Computed values

| compound | case | functional | ²⁷Al C_Q [MHz] | spin density integrated over the atom's Voronoi cell [electrons] |
|---|---|---|---|---|
| aluminum nitride | Ir-on-Al substitution, charge +1, spin 1/2, about C1 symmetry, nucleus: Al with 4 N at 1.87 to 1.92 Å, 3.17 Å from the atom with the most spin | r2SCAN on HSE06 geometries | 3.52 | 0.008 |